Simulation summary

formula & system & theory & shortest bond from adsorbate W to surface N [Å] \\
\hline
WF6 adsorbed at the bare (100) facet of TiN & molecularly adsorbed at 0.86 per nm² & rev-vdW-DF2 & 2.05 \\